First-principles data

compound; space group; theory; remark; result
Sr2GeSi; Amm2; r2SCAN; -; "elastic constant (C44) 29.3 GPa; elastic constant (C55) 28.0 GPa; elastic constant (C66) 47.3 GPa"
NaBaAg₂Te₄ (sodium barium silver telluride); I4mm, tetragonal; r2SCAN+rVV10; -; computed band gap with spin-orbit coupling 0.00 eV
HgTeCl; C2/m; r2SCAN+rVV10; -; "electron mass (along b) 0.13 m_e; electron mass (at 9° from [101]) 0.28 m_e; electron mass (at 18° from [10−1]) 0.37 m_e"
Pt-Ga compound Pt₃Ga; P4/mbm, tetragonal; r2SCAN; -; "reflectance (450 nm) 63 %; reflectance (550 nm) 58 %; reflectance (633 nm) 59 %; reflectance (650 nm) 59 %"
Ag-In-Ga compound AgInGa₆; Pmm2, orthorhombic; r2SCAN; -; resistivity times mean free path along worst axis 13.9 ×10⁻¹⁶ Ω m²
Mg-Ga compound Mg₅Ga₆; P6₃/mcm, hexagonal; r2SCAN; -; "wavelength (dip in reflectance) 670 nm; reflectance (dip in reflectance) 71 %"
Ca-Au-Ga compound CaAu₂Ga₂; P4/nmm, tetragonal; r2SCAN; metallic, and in good metals electrons carry most of the heat; "bulk over shear modulus 3.65; longitudinal sound speed 3.52 km/s; transverse sound speed 1.57 km/s; mean sound speed 1.78 km/s; Debye temperature 194 K; minimum lattice thermal conductivity 0.50 W/(m K)"
C₁₄H₂₀O₃; P1̄, triclinic; r2SCAN+rVV10 shifted to the HSE06 gap; -; "onset of direct absorption at 1 per μm 5.18 eV; computed onset above band gap 0.05 eV; onset of direct absorption at 10 per μm 6.10 eV; direct absorption at 589 nm 0.00 per μm; efficiency of an ideal solar cell 0.5 μm thick by direct absorption 0.0 %"
Ca-Mg-Zn compound CaMgZn; P4/nmm, tetragonal; r2SCAN; -; "colour CIELAB (L*) 90; colour CIELAB (a*) -1; colour CIELAB (b*) 8; colour CIELAB (C*) 9"
CeI₂F; P6₃/mmc, hexagonal; r2SCAN+rVV10; -; "electron density of states mass 19 m_e; effective density of conduction states at 300 K 2.1e+21 per cm³; distance to the next conduction band of its spin 0.00 eV; hole density of states mass 27 m_e; effective density of valence states at 300 K 3.5e+21 per cm³; distance to the next valence band of its spin 0.00 eV"
MgNiMoO(PO₄)₂; Pnma, orthorhombic; r2SCAN+U; -; "energy above hull 67 meV/atom; density 3.83 g/cm³"
TlBe₂MoF₈ (thallium beryllium molybdenum fluoride); R3̄, rhombohedral; r2SCAN+U; -; formation energy -3.02 eV per atom
BaRu₂Ge₂ (barium ruthenium germanide); I4/mmm, tetragonal; r2SCAN; -; "nearest neighbours (Ru–Ge) 2.42 Å; nearest neighbours (Ba–Ru) 3.54 Å"
KMnRhCl₆ (potassium manganese rhodium chloride); P312, trigonal; r2SCAN+U+rVV10; -; magnetic moment 0.56 μB per atom
K2NiF4-type Sr₂SnO₄; I4/mmm, tetragonal; r2SCAN; -; "electrons per atom (filled shells, Sn 5s) 0.6; band centre from the valence band top (filled shells, Sn 5s) -6.42 eV; electrons per atom (filled shells, Sn 5p) 0.9; band centre from the valence band top (filled shells, Sn 5p) -3.62 eV; electrons per atom (filled shells, O 2p) 5.2; band centre from the valence band top (filled shells, O 2p) -1.56 eV"
Ba3Ir4Zn4; I-43m; HSE06; -; computed band gap with spin-orbit coupling 0.00 eV
RhSiTe; P21/c; r2SCAN; -; volume 19.3 Å³ per atom
Mg₆GaO₈ (magnesium gallium oxide); Fm3̄m, cubic; r2SCAN; -; "reflectance (450 nm) 3 %; reflectance (550 nm) 2 %; reflectance (633 nm) 5 %; reflectance (650 nm) 6 %"
Ba-Zn-Ga compound Ba₂Zn₄Ga; P2₁/m, monoclinic; r2SCAN; -; "electrons per atom (filled shells, Ba 5p) 6.0; band centre from the Fermi level (filled shells, Ba 5p) -14.02 eV; electrons per atom (filled shells, Zn 3d) 10; band centre from the Fermi level (filled shells, Zn 3d) -7.41 eV; electrons per atom (filled shells, Ga 4s) 1.7; band centre from the Fermi level (filled shells, Ga 4s) -5.94 eV"
MgVP₂O₇; P1̄, triclinic; HSE06; -; computed least direct gap 3.59 eV
La₈Bi₅Te (lanthanum bismuth telluride); I4̄, tetragonal; r2SCAN+rVV10; -; "field gradient Vzz (Te) 8.75 ×10²¹ V/m²; field gradient's asymmetry (Te) 0.00"
Na₃Ca₂PaSe₆ (sodium calcium protactinium selenide); C2/m, monoclinic; r2SCAN+rVV10; -; computed band gap 1.99 eV
Ta₂Ni₃S₈ (tantalum nickel sulfide); Pbam, orthorhombic; r2SCAN + SOC; -; "valence spin splitting 0.00 meV; valence spin splitting coefficient α 0.00 eV Å; conduction spin splitting 0.00 meV; conduction spin splitting coefficient α 0.00 eV Å"
C₂₁H₂₁ClO₃Sn; R3, rhombohedral; r2SCAN+rVV10; -; "field gradient Vzz (Cl) 18.0 ×10²¹ V/m²; field gradient's asymmetry (Cl) 0.00; quadrupole coupling size (Cl) 35.6 MHz; highest NQR line (Cl) 17.8 MHz"
Ba₂(C₂O₄)₂·7H₂O; C2/c, monoclinic; r2SCAN+rVV10; -; "hole density of states mass 13 m_e; effective density of valence states at 300 K 1.2e+21 per cm³; distance to the next valence band 0.00 eV"
C16H22ORu; P-1; r2SCAN+rVV10; -; formation energy -0.10 eV per atom
Ca-Hf-Pd compound Ca₃HfPd₄; P4/mmm, tetragonal; r2SCAN; -; "electrons per atom (filled shells, Hf 5d) 2.9; band centre from the Fermi level (filled shells, Hf 5d) -2.73 eV; electrons per atom (filled shells, Pd 4d) 9.5; band centre from the Fermi level (filled shells, Pd 4d) -3.06 eV"
Na₃NbF₈ (sodium niobium fluoride); C2/c, monoclinic; r2SCAN; -; "electron density of states mass 11 m_e; effective density of conduction states at 300 K 9.6e+20 per cm³; distance to the next conduction band 0.00 eV; hole mass 22 m_e; hole density of states mass 17 m_e; effective density of valence states at 300 K 1.8e+21 per cm³"
YbMgNi4; F-43m; r2SCAN; -; "mean Bader basin volume (Yb) 14.5 Å³; mean Bader basin volume (Mg) 5.9 Å³; mean Bader basin volume (Ni) 15.5 Å³"
UGeSe4; P2/m; r2SCAN+rVV10 shifted to the HSE06 gap; -; "refractive index at long wavelengths 3.54; electronic permittivity 12.5; refractive index at 589 nm 3.62; birefringence at long wavelengths 1.019; birefringence at 589 nm 0.891; onset of direct absorption at 1 per μm 0.97 eV"
SrB₂Se₆; Cmce, orthorhombic; r2SCAN + SOC; -; "valence spin splitting 0.00 meV; valence spin splitting coefficient α 0.00 eV Å; conduction spin splitting 0.00 meV; conduction spin splitting coefficient α 0.00 eV Å"
SrV₂O₆ (strontium vanadium oxide); P3̄1m, trigonal; r2SCAN shifted to the HSE06 gap; -; "refractive index at 589 nm (across c) 2.62; refractive index at 589 nm (along c) 2.32"